Relaxed structures from a DFT study of the etch step (*NH)(*O)SiF2 + H2O(g) → (*O)SiF2(OH) + *NH2 (H2O breaking the Si-N back bond; once the site has reacted with 1 HF) on amorphous Si2N2O with 1.7 NH2, 3.4 OH and 3.4 NH per nm²

They can include metastable forms, forms that only their symmetry keeps from distorting, and reference structures, such as a clean host or a free molecule. Many lattices were held, and may come from another functional. Learned potentials proposed many of the starting structures, and made any amorphous part.

A slab (2 F, 26 H, 38 N, 18 O and 35 Si atoms), relaxed in r2SCAN+rVV10 with the first 43 atoms held:
119
Lattice="10.922 0 0 0.0679 10.7905 0 0 0 25" pbc="T T F"
H 0.708 9.594 6
H 10.115 7.177 6.79
N 0.896 10.101 6.853
H 7.609 5.787 6.981
H 4.85 7.588 7.139
H 3.106 3.447 7.18
H 0.412 4.178 7.151
H 6.426 8.573 7.28
H 3.903 5.499 7.486
H 7.761 3.693 7.649
O 9.733 1.228 7.785
H 4.053 0.94 7.923
N 7.094 8.241 7.956
Si 10.594 10.637 7.956
N 2.712 3.195 8.079
Si 4.576 6.609 8.206
Si 7.427 6.565 8.23
Si 10.137 7.73 8.165
N 9.49 9.339 8.226
N 7.232 0.273 8.261
Si 1.631 9.395 8.302
H 3.095 9.39 8.338
N 7.762 3.069 8.437
Si 1.142 3.917 8.402
H 6.286 0.528 8.525
Si 8.35 1.501 8.583
N 0.922 7.84 8.628
Si 3.59 1.934 8.909
Si 7.85 9.495 8.861
N 6.018 6.035 9.082
N 8.939 6.819 9.06
N 0.775 10.541 9.269
N 3.588 7.161 9.469
O 0.424 2.97 9.571
N 1.164 5.246 9.554
Si 1.85 6.815 9.665
O 4.874 2.335 9.835
O 2.588 1.441 10.069
Si 8.107 3.356 10.133
N 8.503 1.684 10.305
N 9.365 4.446 10.44
Si 9.002 6.091 10.548
Si 0.161 4.258 10.594
Si 1.465 0.431 10.609
N 7.659 9.663 10.612
Si 6.163 5.466 10.725
N 6.69 3.831 10.953
Si 3.839 7.166 11.185
Si 7.773 0.54 11.26
Si 5.571 2.567 11.285
O 10.336 6.609 11.293
N 2.105 7.238 11.349
O 2.451 10.016 11.267
N 7.511 6.332 11.37
O 4.792 5.877 11.494
N 0.449 1.024 11.898
N 6.273 1.114 11.966
O 4.408 8.36 12.134
Si 1.813 8.76 12.066
N 0.147 9.089 12.114
O 4.573 3.364 12.263
N 0.403 4.008 12.334
Si 7.958 9.215 12.322
N 8.81 10.728 12.537
Si 10.419 7.619 12.574
Si 10.474 10.603 12.692
Si 0.84 2.414 12.866
Si 7.966 6.44 13.019
N 8.823 7.922 12.977
N 2.451 2.26 13.338
Si 5.919 0.181 13.445
N 6.627 9.337 13.407
Si 3.711 3.362 13.601
Si 4.009 8.979 13.646
Si 10.659 5.029 13.705
N 8.914 5.156 13.685
N 0.344 6.686 13.722
N 2.341 8.615 13.708
N 4.294 10.692 13.713
O 3.341 4.848 14.148
O 10.908 2.143 14.256
N 6.867 6.496 14.305
O 10.727 10.469 14.334
Si 3.253 1.137 14.409
O 6.614 0.986 14.696
O 6.731 3.71 14.705
Si 1.431 7.57 14.731
Si 6.468 8.141 14.75
N 4.392 2.399 14.849
Si 7.649 5.038 14.942
N 4.797 8.286 14.973
Si 0.349 0.896 15.238
N 0.335 4.521 15.225
Si 6.035 2.374 15.328
H 0.099 9.195 15.313
N 2.025 0.66 15.504
H 0.046 3.639 15.609
H 4.292 7.639 15.559
Si 3.211 5.21 15.718
O 0.559 8.478 15.81
H 0.216 5.242 15.926
N 2.36 6.658 15.851
O 7.273 8.613 16.073
H 2.305 10.729 16.185
F 4.677 5.431 16.31
H 8.072 8.157 16.398
H 9.553 0.959 16.635
N 8.096 5.048 16.557
O 10.516 0.987 16.668
F 2.671 4.084 16.686
H 2.25 7.019 16.792
H 10.284 7.886 16.796
N 6.391 2.316 17
H 8.657 5.772 16.984
H 8.011 4.201 17.099
O 9.502 7.543 17.297
H 6.282 1.414 17.445
H 5.971 3.032 17.579
H 9.494 8.02 18.133
